DFT results

r2SCAN+rVV10 shifted to the HSE06 gap predicts that C₁₂H₁₈ [R3̄, no. 148] has an ordinary refractive index at 589 nm of 1.86 and a refractive index at 589 nm for light polarized along c of 1.58. r2SCAN+U shifted to the HSE06 gap predicts that CoAcNaO₄ [P2₁/m, no. 11] has a refractive index n for 589 nm light polarised almost normal to the a–b plane of 1.90, a refractive index at 589 nm for light polarized at 9° to b of 1.90 and a refractive index along the a axis at 589 nm of 2.02. r2SCAN shifted to the HSE06 gap predicts that FeNa₃KH₆ [R3̄m, no. 166] has an ordinary refractive index at 589 nm of 1.73 and a refractive index at 589 nm for light polarized along c of 1.72. r2SCAN+U shifted to the HSE06 gap gives Mn₄NiO₈ [C2/m, no. 12] an index of refraction at 589 nm along a principal axis tilted 10° from a of 2.15, a refractive index n for 589 nm light polarised almost normal to the a–b plane of 2.39 and an index of refraction along b at a wavelength of 589 nm of 2.53. r2SCAN+rVV10 shifted to the HSE06 gap gives CrFeRb₂Se₄ [Fddd, no. 70] a refractive index along the a axis at 589 nm of 3.18, an index of refraction along b at a wavelength of 589 nm of 2.19 and a refractive index at 589 nm for light polarized along c of 1.82. r2SCAN+U shifted to the HSE06 gap gives Cr₄OF₁₁ [C2, no. 5] a principal index of refraction at λ = 589 nm with vibration direction 50° from c of 1.67, an index of refraction along b at a wavelength of 589 nm of 1.68 and an index of refraction at 589 nm along a principal axis tilted 33° from a of 2.15. r2SCAN+rVV10 shifted to the HSE06 gap predicts that NaLiGeBr4 [Imma] has a refractive index along the a axis at 589 nm of 2.08, an index of refraction along b at a wavelength of 589 nm of 2.13 and a refractive index at 589 nm for light polarized along c of 2.12. r2SCAN shifted to the HSE06 gap gives Ti₃PtBa₄O₁₂ [P3m1, no. 156] an ordinary refractive index at 589 nm of 2.33 and a refractive index at 589 nm for light polarized along c of 2.40. r2SCAN+rVV10 shifted to the HSE06 gap predicts that FeBiBa₂S₅ [Pnma, no. 62] has a refractive index along the a axis at 589 nm of 2.77, an index of refraction along b at a wavelength of 589 nm of 2.76 and a refractive index at 589 nm for light polarized along c of 2.82. r2SCAN+rVV10 shifted to the HSE06 gap gives C₁₃H₁₃N [P2₁, no. 4] an index of refraction at 589 nm along a principal axis tilted 30° from a of 1.62, an index of refraction along b at a wavelength of 589 nm of 1.90 and a principal index of refraction at λ = 589 nm with vibration direction 41° from c of 2.17. r2SCAN+rVV10 shifted to the HSE06 gap gives KCaI2Br [P21/m] an index of refraction at 589 nm along a principal axis tilted 6° from a of 1.83, a refractive index n for 589 nm light polarised almost normal to the a–b plane of 1.84 and an index of refraction along b at a wavelength of 589 nm of 1.86. r2SCAN shifted to the HSE06 gap predicts that paramelaconite (Cu₄O₃) has an ordinary refractive index at 589 nm of 2.80 and a refractive index at 589 nm for light polarized along c of 2.96. r2SCAN shifted to the HSE06 gap predicts that Ru₂Ca₄O₉ [P2₁/c, no. 14] has a principal index of refraction at λ = 589 nm with vibration direction 16° from c of 2.55, an index of refraction at 589 nm along a principal axis tilted 17° from a of 2.57 and an index of refraction along b at a wavelength of 589 nm of 2.60. r2SCAN+rVV10 shifted to the HSE06 gap gives CaSrNI [R3m, no. 160] an ordinary refractive index at 589 nm of 2.33 and a refractive index at 589 nm for light polarized along c of 2.39. r2SCAN+rVV10 shifted to the HSE06 gap gives TaTe₂Cl₂ [C2/m, no. 12] an index of refraction at 589 nm along a principal axis tilted 54° from a of 2.85, an index of refraction along b at a wavelength of 589 nm of 3.32 and a principal index of refraction at λ = 589 nm with vibration direction 31° from c of 3.75. r2SCAN+rVV10 shifted to the HSE06 gap gives KAg2NpCl8 [P-1] a refractive index n for 589 nm light polarised nearly perpendicular to (010) of 1.51, a refractive index at 589 nm nearly normal to the bc plane of 1.99 and a principal index of refraction at λ = 589 nm with vibration direction 9° from c of 2.31. r2SCAN shifted to the HSE06 gap gives VSrKO₄ [Pnma, no. 62] a refractive index along the a axis at 589 nm of 1.89, an index of refraction along b at a wavelength of 589 nm of 1.87 and a refractive index at 589 nm for light polarized along c of 1.88. r2SCAN+rVV10 shifted to the HSE06 gap predicts that AcSrLiS₃ [P2₁/m, no. 11] has an index of refraction at 589 nm along a principal axis tilted 30° from a of 2.21, an index of refraction along b at a wavelength of 589 nm of 2.26 and a principal index of refraction at λ = 589 nm with vibration direction 38° from c of 2.27. r2SCAN+rVV10 shifted to the HSE06 gap gives C₁₁H₂₀AuClN₄O [P1̄, no. 2] an index of refraction at 589 nm along a principal axis tilted 29° from a of 1.66, a refractive index at 589 nm for light polarized at 35° to b of 1.83 and a principal index of refraction at λ = 589 nm with vibration direction 52° from c of 1.88. r2SCAN+rVV10 shifted to the HSE06 gap predicts that K₃As₂Br₆Cl₃ [P3̄m1, no. 164] has an ordinary refractive index at 589 nm of 2.36 and a refractive index at 589 nm for light polarized along c of 2.33. r2SCAN+rVV10 shifted to the HSE06 gap gives PbNa₂GeBr₆ [R3, no. 146] an ordinary refractive index at 589 nm of 2.25 and a refractive index at 589 nm for light polarized along c of 2.26. r2SCAN shifted to the HSE06 gap predicts that NaCuC2 [P4/mmm] has an ordinary refractive index at 589 nm of 1.93 and a refractive index at 589 nm for light polarized along c of 2.84. r2SCAN shifted to the HSE06 gap gives MgN₂O₆ [Pca2₁, no. 29] a refractive index along the a axis at 589 nm of 1.65, an index of refraction along b at a wavelength of 589 nm of 1.66 and a refractive index at 589 nm for light polarized along c of 1.63. r2SCAN shifted to the HSE06 gap gives CdNaF₄ [P2₁/c, no. 14] a principal index of refraction at λ = 589 nm with vibration direction 11° from c of 1.12, an index of refraction along b at a wavelength of 589 nm of 2.20 and an index of refraction at 589 nm along a principal axis tilted 32° from a of 3.01.